{"formula": "gas-phase ligand exchange Pt(acac)2 + BH3 → PtH(acac) + BH2OC(CH3)(CHC(CH3)(O))", "case": "acac: acetylacetonate", "xc": "ωB97X-D3(BJ)", "Pt–O interatomic distance for the bond that reacts in the first reactant [Å]": 1.99, "Mayer bond order in reactant 1 of the Pt–O bond involved in the reaction": 1.21, "Hirshfeld charge of Pt in the first reactant [e]": 0.34, "R_B–H (reacting bond in reactant 2) [Å]": 1.20, "BO_Mayer(B–H) of the reacting bond in reactant 2": 0.98, "B Hirshfeld charge (reactant 2) [e]": 0.18}
{"formula": "gas-phase protolysis Pt(MeCp)(CH3)3 + CH3CH(CH3)OH → Pt(CH3CH(CH3)O)(MeCp)(CH3)2 + CH4", "xc": "ωB97X-D3(BJ)", "new Pt–O bond length in the first product [Å]": 2.00, "Mayer bond order between the newly bonded Pt and O atoms in the first product": 0.72, "charge on Pt in the first product from Hirshfeld population analysis [e]": 0.54, "H–C internuclear separation for the new bond in the second-listed product [Å]": 1.10, "H–C Mayer bond order in the second product (new bond)": 1.00}